Simulation summary

Within LDA, monoclinic ordered BeSiAs1.5P0.5 (C2) is found to have a hole mass (harmonic mean over directions) of 0.251 m_e.
Within rev-vdW-DF2, a sheet of Hf2S3Te (Pm) (2 layers) is found to have a density of states within about 0.2 eV of the Fermi level of 0.105 states/eV per atom.
The v_Te[0] defect (site 2 of 2) in rhombohedral ordered LaTe0.75S0.25 (R-3m) (32-atom cell, from the pure elements) was studied in BEEF-vdW (remark: doubtful: it includes the strain energy of another functional's geometry), where its formation energy equals 3.89 eV.
a (110)-oriented cubic MgScGa surface (F-43m) (6.8 Å film) was studied in TM, where its surface energy equals 1.28 J/m2.
The Se_S defect in trigonal Pd2AgS3 (P-3m1) (1 in 18) was studied in r2SCAN, where its calculated gap between filled and empty levels equals 0.139 eV.
Within HSE06, triclinic Na4MoN2SO (P1) is found to have a volume of 17.7 Å³/atom.
Within LDA, monoclinic Ge4N4SO (Cm) is found to have a formation energy of -0.55 eV/atom.
Within r²SCAN+SOC, orthorhombic Ta8Pt (Fmmm) is found to have a volume of 17.6 Å³/atom.